Computed values

formula	space group	system	theory	remark	result
L12 Pd3Ti	-	Ag incorporated on the Pd sublattice, 1 in 24	PBEsol	-	ΔE_sub 1.34 eV
GaAl4As3Sb2	I-4m2	-	HSE06	-	a-axis lattice constant 4.157 Å; lattice parameter c 29.39 Å; theoretical density 4.223 g/cm^3; average nearest-neighbor distance 2.520 Å; smallest interatomic separation 2.491 Å
RhRuTiZn	F-43m, cubic	(110) surface, 10.6 Å film	mTASK	-	electron work function 3.96 eV
Ba6PtAu2Zn	R3	neutral Zn-on-Au antisite (next to 1 Zn), 30-atom cell, from the pure elements	PBEsol	-	E_form 1.30 eV
In7GaSe8	-	neutral In vacancy (site 1 of 3) in a sheet, 32-atom cell, from the pure elements	PBEsol	-	E_form 2.75 eV
Ag2AuSn	I-4m2, tetragonal	-	HSE06	-	electronic DOS in a window of about ±0.2 eV centered on the Fermi energy 0.185 states/eV per atom; average Fermi velocity 12.23 10⁵ m/s
Al4As3Ga2P3	Cm, monoclinic	-	DD-r2SCANH	-	calculated widest DOS gap near the Fermi level E_F 2.211 eV; calculated HOMO-LUMO gap 2.211 eV
Ga2S3	Cm, monoclinic	Ge incorporated on the Ga sublattice (site 4 of 4), 1 in 12	r2SCAN+D3(BJ)	-	cell spin magnetic moment 1 μB; maximum local spin moment 0.188 μB
ordered ZnS0.5Se0.5	Pmc2_1, orthorhombic	Al incorporated on the Zn sublattice (site 3 of 4), 1 in 16	r2SCAN	-	ΔE_sub 1.35 eV
Ca6GePd2	P31m, trigonal	-	r2SCAN	-	electronic DOS in a window of about ±0.4 eV centered on the Fermi energy 0.555 states/eV per atom
CaC6	R-3m	-	PBEsol+D3(BJ)	doubtful: it includes the strain energy of another functional's geometry	formation energy -0.09 eV/atom
MnV10	C2/m, monoclinic	(001) surface, 14.6 Å film	HISS	-	electron work function 3.89 eV
AsCNbTi	P6_3mc, hexagonal	neutral vacancy on the Nb sublattice, 32-atom cell, from the pure elements	GAM	doubtful: it includes the strain energy of another functional's geometry	E_form 4.24 eV
GaMoNbTi	P4mm, tetragonal	neutral Ti-on-Nb antisite defect, 32-atom cell	TASK	-	electronic DOS in a window of about ±0.4 eV centered on the Fermi energy 0.450 states/eV per atom
Al2GaP2Sb	Cm, monoclinic	(010) surface, 6.0 Å film	r2SCAN+SOC	-	specific surface energy 0.83 J/m2
ordered Cd0.5Hg0.25Zn0.25Te	P-42m, tetragonal	-	HSE06	-	calculated widest DOS gap near the Fermi level E_F 1.221 eV; calculated HOMO-LUMO gap 1.221 eV
Se7TaTeZr3	Cm, monoclinic	-	r2SCAN+D3(BJ)	-	average interlayer spacing 6.325 Å
S4Sb4Se4Si	Imm2, orthorhombic	-	WC	-	atomic volume 27.0 Å³ per atom
FeKSSe	P2, monoclinic	-	PBEsol	doubtful: it relaxed to a cell whose proportions differ from the given one's by over 8%	maximum local spin moment 2.560 μB
DyNiSb2	P4/nmm, tetragonal	-	PBEsol+DMFT	-	maximum PM-phase persistent d-shell moment 0.076 μB; highest instantaneous on-site magnetic moment of the d electrons 0.954 μB; effective mass enhancement 1.172
Sc3Hf2ZrN6	C2/m	neutral Sc-on-Hf antisite, 36-atom cell, from the pure elements	r2SCAN	doubtful	E_form -0.68 eV
Co4MnAlGa2	P4/mmm	-	r2SCAN	-	theoretical density 8.251 g/cm^3; average nearest-neighbor distance 2.460 Å; average bond length from Mn to its 8 closest atoms 2.469 Å; average bond length from Al to its 8 closest atoms 2.457 Å
SnSrZn	P6_3/mmc, hexagonal	-	LDA	-	electronic DOS in a window of about ±0.4 eV centered on the Fermi energy 0.312 states/eV per atom
GaHRbSb	P3m1, trigonal	(11-20) surface, 4.4 Å film	PBEsol	-	electron affinity (EA) 2.72 eV
MnIr2Ni6	P-1	(100) surface, 8.6 Å film	LDA	not the ground state; doubtful: it includes the strain energy of another functional's geometry	specific surface energy 3.46 J/m2
Cu2Ni2Ru	R-3m, rhombohedral	(10-11) surface, 8.8 Å film	LDA	-	electron work function 5.04 eV
Ag8ScZn2	C2/m, monoclinic	(110) surface, 7.9 Å film	optPBE-vdW	-	electron work function 4.52 eV
C3GeSi	Cm, monoclinic	neutral vacancy on the Ge sublattice (site 1 of 2), 50-atom cell	HISS	-	electronic DOS in a window of about ±0.4 eV centered on the Fermi energy 0.067 states/eV per atom
GeMo3Si5	Imm2, orthorhombic	(110) surface, 12.2 Å film	WC	-	electron work function 4.70 eV
GeTe	-	As incorporated on the Te sublattice (2-fold site) in a sheet, 1 in 16	HSE06	-	electron work function 4.78 eV
Ag6TaNbTe8	P-4m2	Mn substituting for Ag (site 1 of 3), 1 in 12	PBEsol+SOC	-	calculated HOMO-LUMO gap 0.200 eV
Ag2GeHgSSe3	Cm, monoclinic	Ga incorporated on the Ge sublattice, 1 in 4	HSE06	-	calculated widest DOS gap near the Fermi level E_F 0.728 eV; calculated HOMO-LUMO gap 0.000 eV